Simulation summary

## cesium gallium neptunium bromide (CsGaNpBr6) (P312)
r²SCAN+rVV10 results
minimum neptunium–bromine bond distance d_min: 2.77 angstrom
minimum gallium–bromine bond distance d_min: 3.03 angstrom
minimum cesium–bromine bond distance d_min: 3.54 angstrom

## Ba-Mg-Zn compound Ba3Mg7Zn2 (R-3m)
r²SCAN results
minimum magnesium–zinc bond distance d_min: 2.79 angstrom
distance between nearest magnesium atoms: 3.22 angstrom
minimum barium–magnesium bond distance d_min: 3.74 angstrom
minimum barium–zinc bond distance d_min: 3.82 angstrom

## ZnInAlTe2Se2 (C2)
r²SCAN+rVV10 results
minimum aluminum–selenium bond distance d_min: 2.42 angstrom
minimum zinc–selenium bond distance d_min: 2.51 angstrom
minimum aluminum–tellurium bond distance d_min: 2.62 angstrom
minimum indium–selenium bond distance d_min: 2.62 angstrom

## Pt-Cu-In compound Pt2CuIn (I4/mmm)
r²SCAN results
minimum platinum–copper bond distance d_min: 2.76 angstrom
minimum platinum–indium bond distance d_min: 2.76 angstrom